First-principles data

## bare Rh(111), band of the C-H stretch of CH bonded to two C and Rh (the lower in wavenumber of 2 such; one mode per cell) at the reacting site after the step RuCp2 → Ru(C5H5)* + C5H5*, 1.0 nm² cell
GGA-PBEsol results
remark: such values missed their lab check in r2SCAN+rVV10; the product may have lower forms
harmonic wavenumber: 3042 1/cm

## OH-terminated α-cristobalite SiO2(101) with 4.9 single Si-OH groups per nm², band of the wag of CH2 bonded to C and Zn (mixed with the rock of CH3 bonded to C; one mode per cell) at the reacting site after the step O-SiMe3* + ZnEt2 → O-ZnEt* + SiMe3Et (earlier: SiMe3(NMe2) binds at O-H and loses NMe2 as HNMe2), cell area 1.6 nm²
GGA-PBEsol results
remark: such values missed their lab check in r2SCAN+rVV10; the product may have lower forms
harmonic wavenumber: 1167 1/cm

## clean Ge(001)-2×1, band of the umbrella of GeH3 bonded to Ge (one mode per cell) at the reacting site after the step GeH4(g) → GeH3* + H* (at the two atoms of one dimer (bare Ge and bare Ge)), 2.6 nm² cell
GGA-PBEsol results
remark: the product may have lower forms
harmonic wavenumber: 733 1/cm

## amorphous InGaZnO4 with 6.9 OH/nm², band of the Ga-O stretch of OH bonded to Ga (one mode per cell) at the reacting site after the step O-MoO2Cl* + H2O → O-MoO2(OH)* + HCl (earlier: MoO2Cl2 binds at O-H and loses Cl as HCl), cell area 1.2 nm²
rev-vdW-DF2 results
remark: such values missed their lab check in r2SCAN+rVV10; one small patch, and a learned potential made the glass; the product may have lower forms
harmonic wavenumber: 519 1/cm

## β-Si3N4(0001) covered with NH2 (6.0 nm⁻²) and NH (6.0 nm⁻²), band of the symmetric N-H stretch of weakly hydrogen-bonded NH2 bonded to Hf and Si (one mode per cell) at the reacting site before the step N-H* + N-HfCl3* → (N)2HfCl2* + HCl (earlier: HfCl4 binds at N-H and loses Cl as HCl), cell area 1.5 nm²
rev-vdW-DF2 results
remark: such values missed their lab check in r2SCAN+rVV10
harmonic wavenumber: 3349 1/cm

## hydroxylated monoclinic HfO2(-111), with 2.3 terminal OH and 2.3 bridging OH per nm², band of the bend of OH bonded to two Hf (the 2nd highest in wavenumber of 3 such; one mode per cell) at the reacting site before the step O-H* + O-HfCl3* → (O)2HfCl2* + HCl (earlier: HfCl4 binds at O-H and loses Cl as HCl), 1.3 nm² cell
r2SCAN+rVV10 results
remark: such values missed their lab check in r2SCAN+rVV10
harmonic wavenumber: 933 1/cm
harmonic wavenumber after deuteration (H → D): 672 1/cm

## bare (111)-oriented Ir, band of the antisymmetric deformation of CH3 bonded to Al and Ir (the lower in wavenumber of 2 such; one mode per cell) at the reacting site before the step Cl* + AlMe2* → AlMe2Cl (earlier: AlMe2Cl monomer dissociates at its bond to Cl), cell area 1.0 nm²
r2SCAN+rVV10 results
remark: such values missed their lab check in r2SCAN+rVV10
harmonic wavenumber: 1413 1/cm
harmonic wavenumber after deuteration (H → D): 1028 1/cm

## bare (110)-oriented Mo, band of the antisymmetric deformation of CH3 bonded to C (8 modes per cell) at the reacting site after the step SiH3(NiPr2) → SiH3* + NiPr2*, cell area 1.1 nm²
GGA-PBEsol results
remark: such values missed their lab check in r2SCAN+rVV10; the product may have lower forms
intensity-weighted average harmonic wavenumber: 1409 1/cm

## zircon-type ZrSiO4, H–H complex (H_i–H_i), charge 0, C2 symmetry, local vibrational mode: the highest of 2, mainly a stretch of H-H
r²SCAN results
harmonic wavenumber: 4433 1/cm
harmonic frequency with both H atoms of the defect replaced by D: 3136 1/cm

## zinc-blende gallium monoarsenide, Ga–N complex (Ga_As–N_As), charge -1, Cs symmetry, local vibrational mode: the 3rd highest of 3
HSE06 at r2SCAN's lattice results
remark: the cell may be too small
harmonic frequency calculated in the 64-atom host supercell with one k-point: 439 1/cm

## zinc-blende indium monophosphide (F-43m), P self-interstitial, charge 0, Cs symmetry, local vibrational mode: the highest of 3 found about its light atoms, mainly a stretch of P-P
r²SCAN results
harmonic wavenumber: 527 1/cm
harmonic frequency calculated in the 64-atom host supercell with one k-point: 519 1/cm

## bare (0001)-oriented Ru, band of the symmetric N-C stretch of CH3 bonded to N (one mode per cell) at the reacting site after the step SiMe3* → SiMe2* + Me* (earlier: SiMe3(NMe2) dissociates at its bond to NMe2), cell area 1.0 nm²
rev-vdW-DF2 results
remark: such values missed their lab check in r2SCAN+rVV10; the product may have lower forms
harmonic wavenumber: 901 1/cm

## bare (111)-oriented Al, band of the bend of CH bonded to two C (the 5th highest in wavenumber of 6 such; 3 modes per cell) at the reacting site after the step RuCp2 → Ru(C5H5)* + C5H5*, cell area 1.1 nm²
GGA-PBEsol results
remark: such values missed their lab check in r2SCAN+rVV10; the product may have lower forms
intensity-weighted average harmonic wavenumber: 811 1/cm

## bixbyite indium sesquioxide (Ia-3), Si–O complex (Si_In–O_i), charge +1, C1 symmetry, local vibrational mode: the 5th highest of 5 found about its light atoms
r²SCAN results
remark: its lab check passed, but had no case like this; may lie within the host's longitudinal optical band
harmonic wavenumber: 640 1/cm
harmonic frequency with the defect's ²⁸Si replaced by ³⁰Si: 639 1/cm
harmonic vibrational frequency with ¹⁸O substituted for ¹⁶O at the defect O atom: 637 1/cm

## wurtzite gallium mononitride (P6_3mc), Al–vacancy complex (Al_Ga–V_Ga), charge -1, C1 symmetry, local vibrational mode: the highest of 5, mainly a stretch of N-Al
r²SCAN results
harmonic wavenumber: 829 1/cm
harmonic LVM frequency for ¹⁵N instead of ¹⁴N at one nitrogen located 1.81 Å from the defect aluminum: 808 1/cm

## cubic scandium(III) oxide (Ia-3), N–vacancy complex (N_O–V_Sc), charge +1, C1 symmetry, local vibrational mode: the 2nd highest of 2, an asymmetric O-N-O stretch
HSE06 at r2SCAN's lattice results
remark: its lab check passed, but had no case like this
harmonic wavenumber: 960 1/cm

## 4H-carborundum, Be–O complex (Be_Si–O_i), 4H polytype, charge -1, Cs symmetry, local vibrational mode: the 2nd highest of 4, mostly of atoms other than the defect's O and Be
RPBE at r2SCAN's lattice results
harmonic wavenumber: 1010 1/cm

## CuAu-I ordered InGaAs2 (P-4m2), Si on In's site next to a vacancy of Ga, In and Ga in alternate (001) planes (the real alloy is mostly random), charge -2, C1 symmetry, local vibrational mode: the highest of 3
PBEsol at r2SCAN's lattice results
harmonic frequency calculated in the 64-atom host supercell with one k-point: 372 1/cm

## wurtzite aluminium nitride, N self-interstitial, charge -3, Cs symmetry, further mode above the host's phonon bands: the only one, largest on an N with 4 Al as neighbours
r²SCAN results
harmonic wavenumber: 1056 1/cm

## zinc-blende AlAs (F-43m), O on As's site, charge +1, C3v symmetry, local vibrational mode: the 3rd highest of 5, mostly of atoms other than the defect's O, degenerate, in a phonon gap
r²SCAN results
remark: its lab check passed, but had no case like this; the structure may be metastable in r2SCAN
harmonic wavenumber: 313 1/cm
harmonic frequency calculated in the 64-atom host supercell with one k-point: 312 1/cm

## zinc-blende ZnS (F-43m), vacancy–H complex (V_S–H_i), charge -1, C2v symmetry, local vibrational mode: the highest of 3, an asymmetric Zn-H-Zn stretch
r²SCAN results
remark: the cell may be too small; rough, as the stretch pulls hard on its neighbours
harmonic wavenumber: 1513 1/cm
harmonic frequency calculated in the 64-atom host supercell with one k-point: 1544 1/cm
ω_harm (defect H → D): 1074 1/cm

## A-type lanthanum(III) oxide, Hf–H complex (Hf_La–H_i), charge 0, at a 4-fold site of O, Cs symmetry, local vibrational mode: the 3rd highest of 5
r²SCAN results
harmonic wavenumber: 818 1/cm
harmonic frequency calculated in the 70-atom host supercell with one k-point: 812 1/cm
ω_harm (defect H → D): 620 1/cm

## periclase (magnesium monoxide), N–Ti complex (N_O–Ti_Mg), charge 0, C4v symmetry, local vibrational mode: the only one, mainly a stretch of Ti-N
RPBE at r2SCAN's lattice results
remark: its lab check passed, but had no case like this
harmonic wavenumber: 770 1/cm

## Si(100)-(2×1), with one H on each dimer atom, band of the skeletal bend at CH bonded to two C and Si (mixed with the skeletal bend at CH bonded to two C; the higher in wavenumber of 2 such; one mode per cell) at the reacting site after the step Si-H* + CoCp2 → Si-C5H5* + CoH(C5H5), 1.2 nm² cell
rev-vdW-DF2 results
remark: the product may have lower forms
harmonic wavenumber: 817 1/cm